When Pb₂CdSnSe₄ (11-20) (R3m, no. 160) (film 8.4 angstroms in thickness) is calculated with SG4, the IP is 4.54 eV.

When V₆Mo₂Mn (001) (C2/m, no. 12) (film 18.9 angstroms in thickness) is calculated with MS1, the work function φ is 3.53 eV.

We ran r2SCAN meta-GGA on MgCuInTe₃ (010) (Cm, no. 8) (film 6.6 angstroms in thickness) and found that its surface energy γ is 0.37 J/m².

When AgInZrTe3 (P21/m) is calculated with PET-OMat-S (machine-learned potential), the shear modulus (VRH average) is 11.60 GPa, the polycrystalline Young's modulus (Hill) is 29.94 GPa, the Voigt-Reuss-Hill Poisson ratio ν_VRH is 0.291, the polycrystalline longitudinal sound velocity is 2.490 km/s, the aggregate shear-wave velocity V_S is 1.353 km/s and the Θ_D (elastic) is 143.9 K.

When Al₃PAs₂ (Pm, no. 6) is calculated with M06-SX, the calculated widest band gap in the vicinity of the Fermi level is 2.152 eV and the calculated energy separation between the highest filled and lowest empty states is 2.152 eV.

When Sb(Se) in ordered PbSe₀.₅Te₀.₅ (R3m, no. 160) (1-in-7 replacement) is calculated with DFT-LDA (remark: doubtful: it includes the strain energy of another functional's geometry), the energy of substitution is 1.44 eV.

We ran HSE06 hybrid DFT on K₂MnCl₄Br₂ (101) (I4/mmm, no. 139) (film 5.7 angstroms in thickness) and found that its average nearest-neighbour interatomic distance is 2.529 Å, its film thickness measured between the outermost atomic centers is 3.210 Å and its shortest interatomic distance is 2.278 Å.

When Ag₃PSe₄ (Pmn2₁, no. 31) is calculated with r2SCAN meta-GGA, the formation energy per atom is -0.16 eV/atom.

We ran r2SCAN+rVV10 on Zn(Al) in Sc₂VAlO₆ (R3, no. 146) (1-in-4 replacement) and found that its total spin moment per cell is 7 μ_B and its max. atomic spin moment m_s is 1.577 μ_B.

When ZrIr₂ (001) (I4₁/amd, no. 141) (film 6.2 angstroms in thickness) is calculated with DFT (PBEsol), the density of electronic states g(E) within roughly 0.2 eV on either side of the Fermi level is 1.110 states/eV per atom.

When Nb(Ti) in L12 TiPd₃ (Pm-3m, no. 221) (1-in-8 replacement) is calculated with HSE06 hybrid DFT (remark: doubtful: it includes the strain energy of another functional's geometry), the energy of substitution is 1.54 eV.

When PdIn₂ (I4/mcm, no. 140) is calculated with WC (remark: doubtful), the density of electronic states g(E) within roughly 0.2 eV on either side of the Fermi level is 0.367 states/eV per atom.

We ran HSE06 hybrid DFT on ordered AgCl₀.₅Br₀.₅ (010) (Fmm2, no. 42) (film 17.7 angstroms in thickness) and found that its surface energy γ is 0.08 J/m².

When HfZr₂TiSi₈ (Amm2, no. 38) is calculated with HSE03, the density of electronic states g(E) within roughly 0.4 eV on either side of the Fermi level is 0.249 states/eV per atom.

We ran optB88-vdW on Sb(Nb) in Ba₃Nb₂S₇ (I4/mmm, no. 139) (1-in-4 replacement) and found that its density of electronic states g(E) within roughly 0.4 eV on either side of the Fermi level is 0.364 states/eV per atom.

We ran HSE06 hybrid DFT on Hg substituting for Zn in KZnP (P-6m2) (12.5% Hg) and found that its a-axis lattice constant is 4.119 Å, its cell parameter along the c axis is 5.155 Å, its average bond length at the dopant site (3 nearest neighbors) is 2.482 Å and its volume change per atom is 1.789 %.